gaseous MoH2⁻, sextet, anion of: molybdenum dihydride | ωB97X-D3(BJ) | distance from central Mo to ligand H: 1.902 Å | H–Mo–H interatomic angle: 180 deg
gaseous MoH(CO)⁻, quintet, anion of: carbonylhydridomolybdenum | ωB97X-D3(BJ) (remark: a ground state's spin is unsure) | distance between Mo and H: 1.921 Å | distance between Mo and C: 1.988 Å | angle between the Mo–C and Mo–H bonds: 179 deg
metathesis reaction MoOCl3 + AlH3 → MoH(O)Cl2 + AlH2Cl in the gas phase | ωB97X-D3(BJ) | Mo–H internuclear separation for the new bond in the first-listed product: 1.66 Å | Mayer bond order between the newly bonded Mo and H atoms in the first product: 0.95 | Hirshfeld atomic charge of molybdenum in product 1: 0.72 e | new Al–Cl bond length in the second product: 2.10 Å | Mayer bond order between the newly bonded Al and Cl atoms in the second product: 1.18 | q(Al) (Hirshfeld, second product): 0.52 e
gaseous MoHF⁻, sextet, anion of: fluorohydridomolybdenum | ωB97X-D3(BJ) | distance between Mo and H: 1.858 Å | distance between Mo and F: 2.065 Å | angle between the Mo–F and Mo–H bonds: 180 deg
metathesis reaction MoO2F2 + AlH(CH3)2 → MoH(O)2F + Al(CH3)2F in the gas phase | ωB97X-D3(BJ) | Mo–H internuclear separation for the new bond in the first-listed product: 1.70 Å | Mayer bond order between the newly bonded Mo and H atoms in the first product: 0.93 | Hirshfeld atomic charge of molybdenum in product 1: 0.97 e | new Al–F bond length in the second product: 1.67 Å | Mayer bond order between the newly bonded Al and F atoms in the second product: 1.06 | q(Al) (Hirshfeld, second product): 0.65 e
gaseous MoHF3, name: trifluorohydridomolybdenum | ωB97X-D3(BJ) | distance between Mo and H: 1.651 Å | distance from central Mo to ligand F: 1.845 Å | F–Mo–F interatomic angle: 118 deg | angle between the Mo–F and Mo–H bonds: 98 deg
the gas-phase ligand exchange MoO2I2 + Si2H6 → MoH(O)2I + SiH3SiH2I | ωB97X-D3(BJ) | Mo–H internuclear separation for the new bond in the first-listed product: 1.70 Å | Mayer bond order between the newly bonded Mo and H atoms in the first product: 0.93 | Hirshfeld atomic charge of molybdenum in product 1: 0.79 e | new Si–I bond length in the second product: 2.43 Å | Mayer bond order between the newly bonded Si and I atoms in the second product: 1.12 | Hirshfeld charge of the reaction-site Si atom in the second product: 0.19 e
the reactant complex of the gas-phase reaction MoH2Cp2 + B(OH)(OSiH3)2 → MoH(OB(OSiH3)2)Cp2 + H2, singlet; second reactant: a molecular model of boron's hydroxyl; surface modeled: silica | ωB97X-D3(BJ) | molybdenum–hydrogen distance for the bond that the reaction cleaves: 1.68 Å | Mayer bond order for the molybdenum–hydrogen bond that undergoes cleavage in the reaction: 0.82 | hydrogen–oxygen distance for the bond that the reaction cleaves: 0.98 Å | Mayer bond order for the hydrogen–oxygen bond that undergoes cleavage in the reaction: 0.85 | Mo–O distance (bond formed in the reaction): 3.65 Å | molybdenum-oxygen bond order from Mayer analysis for the bond that the reaction forms: 0.00
metathesis reaction MoO2Cl2 + SiH(CH3)3 → MoH(O)2Cl + SiCl(CH3)3 in the gas phase | ωB97X-D3(BJ) | Mo–H internuclear separation for the new bond in the first-listed product: 1.70 Å | Mayer bond order between the newly bonded Mo and H atoms in the first product: 0.93 | Hirshfeld atomic charge of molybdenum in product 1: 0.86 e | new Si–Cl bond length in the second product: 2.08 Å | Mayer bond order between the newly bonded Si and Cl atoms in the second product: 1.09 | q(Si) (Hirshfeld, second product): 0.39 e